Task: estimate the RPBE//rev-vdW-DF2 result for atomic F adsorbed on Ru(0001) precovered with 11.8 O per nm² (1.02 nm² cell) (remark: the same calculation in rev-vdW-DF2 missed its lab check on clean surfaces).
Answer: adsorption energy (negative if bound) -2.99 eV and change in adsorption energy from the clean surface (positive if weaker) 0.75 eV

Q: What does r2SCAN+rVV10 give for polar orthorhombic ZrO2 (space group 29) with cation-site Sc at 6.25% and compensating O vacancies on 1.56% of the O sublattice (on a (111) polar-phase template at -3% epitaxial strain, in its own energetically favored orientation, one Zr30Sc2O63 quasirandom configuration)?
A: The effective coordination number of Sc is 6.3, the mean bond length of Sc is 2.116 Å, the effective coordination number of Zr is 6.7, the mean bond length of Zr is 2.121 Å, the effective coordination number of O is 3.4 and the mean bond length of O is 2.120 Å.

Q: What does PBE0-D3(BJ)/SMD//B3LYP-D4 with 12 explicit outer waters give for the aqueous half-reaction [CoF(H2O)5]²⁺ + e⁻ ⇌ [CoF(H2O)5]⁺ (remark: the method's mean absolute error on like measurements is 0.19 V)?
A: The standard reduction potential vs SHE is 1.98 V.

Task: estimate the scalar-relativistic PBE0 result for an isolated neutral As–Nb atom pair (lowest electronic state found, head-on collision, vs. center-of-mass energy) (remark: not checked against measurements).
Answer: distance of closest approach (at 1 eV) 1.807 Å, distance of closest approach (at 3 eV) 1.738 Å, distance of closest approach (at 10 eV) 1.592 Å, distance of closest approach (at 30 eV) 1.380 Å, distance of closest approach (at 100 eV) 1.109 Å and distance of closest approach (at 300 eV) 0.855 Å